{"compound": "CrGa2Nb6", "space_group": "P-62m", "method": "DFT-r2SCAN", "interband imaginary permittivity ε″ at 0.5 eV": 95, "interband imaginary permittivity ε″ at 0.75 eV": 75, "interband imaginary permittivity ε″ at 1 eV": 46, "interband imaginary permittivity ε″ at 1.25 eV": 33, "interband imaginary permittivity ε″ at 1.5 eV": 32, "interband imaginary permittivity ε″ at 2 eV": 24}
{"compound": "Y3Zn11", "space_group": "Immm", "method": "DFT-r2SCAN", "interband imaginary permittivity ε″ at 3 eV": 13, "interband imaginary permittivity ε″ at 5 eV": 7.8}
{"compound": "Ca2La2Rh", "space_group": "P4/mmm", "method": "DFT-r2SCAN", "interband imaginary permittivity ε″ at 0.5 eV": 52, "interband imaginary permittivity ε″ at 0.75 eV": 41, "interband imaginary permittivity ε″ at 1 eV": 27, "interband imaginary permittivity ε″ at 1.25 eV": 22, "interband imaginary permittivity ε″ at 1.5 eV": 19, "interband imaginary permittivity ε″ at 2 eV": 14}
{"compound": "AgSc5Zn4", "space_group": "P4/mmm", "method": "DFT-r2SCAN", "interband imaginary permittivity ε″ at 3 eV": 10, "interband imaginary permittivity ε″ at 5 eV": 7.5}
{"compound": "PdY4Zn3", "space_group": "P4/mmm", "method": "DFT-r2SCAN", "interband imaginary permittivity ε″ at 0.5 eV": 38, "interband imaginary permittivity ε″ at 0.75 eV": 40, "interband imaginary permittivity ε″ at 1 eV": 29, "interband imaginary permittivity ε″ at 1.25 eV": 19, "interband imaginary permittivity ε″ at 1.5 eV": 15, "interband imaginary permittivity ε″ at 2 eV": 13}
{"compound": "Ga2GeSr", "space_group": "Pnma", "method": "DFT-r2SCAN", "interband imaginary permittivity ε″ at 0.5 eV": 52, "interband imaginary permittivity ε″ at 0.75 eV": 43, "interband imaginary permittivity ε″ at 1 eV": 27, "interband imaginary permittivity ε″ at 1.25 eV": 26, "interband imaginary permittivity ε″ at 1.5 eV": 30, "interband imaginary permittivity ε″ at 2 eV": 25}
{"compound": "Sc3SbN2", "space_group": "P63/mmc", "method": "DFT-r2SCAN", "interband imaginary permittivity ε″ at 3 eV": 4.4, "interband imaginary permittivity ε″ at 5 eV": 6.7}
{"compound": "La2Pd2Au", "space_group": "P4/mbm", "method": "DFT-r2SCAN", "interband imaginary permittivity ε″ at 0.5 eV": 70, "interband imaginary permittivity ε″ at 0.75 eV": 43, "interband imaginary permittivity ε″ at 1 eV": 31, "interband imaginary permittivity ε″ at 1.25 eV": 21, "interband imaginary permittivity ε″ at 1.5 eV": 17, "interband imaginary permittivity ε″ at 2 eV": 12}